With PBE+D3(BJ), we obtain for a nanosheet of molybdenum rhenium sulfide (MoReS<sub>4</sub>) (Cm) (1 layer) a mean distance to the nearest neighbour of 2.390 Å, a height between the outermost atoms of 3.304 Å, a lattice constant a of 3.101 Å and a lattice constant b of 5.493 Å.
Calculations on the (010) facet of iridium selenide (Ir<sub>2</sub>Se<sub>3</sub>) (Pbcn) (6.3 Å film) with DFT-PBEsol yield a mean distance to the nearest neighbour of 2.408 Å, a distance between the film's outermost nuclei of 5.652 Å and a shortest distance between two atoms of 2.372 Å.
Calculations on the (100) surface of Mo2AsP (Pmn21) (9.8 Å film) with DFT-PBEsol yield a mean distance to the nearest neighbour of 2.421 Å, a distance between the film's outermost nuclei of 8.415 Å and a shortest distance between two atoms of 2.310 Å.
Calculations on the (10-10) facet of ordered Hf<sub>0.5</sub>Zr<sub>0.5</sub>C (R-3m) (4.7 Å film) with DFT-PBEsol yield a mean distance to the nearest neighbour of 2.149 Å, a distance between the film's outermost nuclei of 3.491 Å and a shortest distance between two atoms of 2.127 Å.